Computed values

We ran rev-vdW-DF2 on Rh_Al in the surface plane of γ-TiAl(110) (Al termination) (indices of the four-atom cell) and found that its height of Rh above the clean surface's top atoms is -0.26 Å, its displacement of Rh from the lattice site is 0.26 Å, its distance from Rh to the nearest Al is 2.49 Å, its distance from Rh to the nearest Ti is 2.65 Å, its Bader charge of Rh is -1.73 e and its largest displacement of a host atom is 0.09 Å.

We ran rev-vdW-DF2 on Rh in place of one Ti atom 1.3 Å below the Al-terminated Al3Ti(110) surface and found that its height of Rh above the clean surface's top atoms is -1.49 Å, its displacement of Rh from the lattice site is 0.24 Å, its distance from Rh to the nearest Al is 2.50 Å, its Bader charge of Rh is -2.12 e and its largest displacement of a host atom is 0.08 Å.